Simulation summary

ScPtZn (space group Cmcm) by vdW-DF2 => electronic DOS in a window of about ±0.4 eV centered on the Fermi energy 0.516 states/eV per atom
orthorhombic CsRbC$_{2}$ (space group No. 62), neutral $\mathrm{V_{C}}$ defect, 32-atom simulation cell, with respect to the elemental phases by MACE-MPA-0+D3(BJ) (machine-learned potential) => formation energy E$_{f}$ 3.00 eV